Computed values

Cd2SeTe [I-42d], at 1 GPa
functional: SevenNet-0+D3(BJ) (machine-learned potential)
remark: without LO-TO splitting
highest Γ-point phonon frequency: 184 cm⁻¹

TaTiRu10 [Imm2]
functional: HSE06 hybrid DFT
heat of formation: -0.1 eV per atom

CuAg2SbTe4 [I-42m]
functional: PET-OMAD-S (machine-learned potential)
remark: without LO-TO splitting
highest Γ-point phonon frequency: 177 cm⁻¹

Zn3Ba2 [P-3m1]
functional: PET-OMat-S (machine-learned potential)
V/N: 35 Å³/atom

SnZrSr2O6 [C2/m]
functional: DFT (PBEsol)
remark: doubtful
hole effective mass (harmonic mean over directions): 2.104 m₀

Nb2GaLuO8 [Cm]
functional: HSE06 hybrid DFT
calculated Eg (direct): 5.302 eV

V3C4 [Immm], on the lattice of V3B4
functional: HSE06 hybrid DFT
remark: without LO-TO splitting
highest Γ-point phonon frequency: 1146 cm⁻¹

Rb2ScGaBr6 [R-3]
functional: r2SCAN meta-GGA
a: 8.040 Å
unit cell dimension c: 18.59 Å
theoretical density: 3.662 g/cm3
⟨dNN⟩: 2.860 Å

IrNaS2 [P-3m1]
functional: WC
heat of formation: -0.8 eV per atom

ZnFe6Ge [P4/mmm], +1.6% biaxial strain in the (001) plane
functional: DFT (PBEsol)
remark: without LO-TO splitting
highest Γ-point phonon frequency: 306 cm⁻¹

Al3GaPAs3 [Amm2], +3% biaxial strain in the (001) plane
functional: M05-2X
calculated Eg (direct): 3.716 eV

Cu2Mg2AsP [Imma]
functional: rMS-RPBEl
heat of formation: -0.4 eV per atom